Simulation summary

Pd5In7 (I4mm) by PBEsol => bulk modulus 102 GPa
MgZn2CdTe4 (Pm) by PET-OMat-S (machine-learned potential) => bulk modulus 37 GPa
ZrMo2N (P4/nmm) by HSE06 => bulk modulus 267 GPa
Au2GaAlO4 (P-6m2) by PET-OMAD-S+D3(BJ) (machine-learned potential) => bulk modulus 185 GPa